First-principles data

NbW₂Mo₄ (space group Fmmm), (1 1 0) facet, slab thickness = 5.1 Å by r2SCAN+SOC -> N(E) within ~0.2 eV of EF 0.950 states/eV per atom